Computed values

Within MACE-MPA-0 (machine-learned potential), tetragonal YPd5S (P4/mmm) is found to have a lowest zone-center optical phonon frequency (negative if imaginary) of 80.95 cm⁻¹.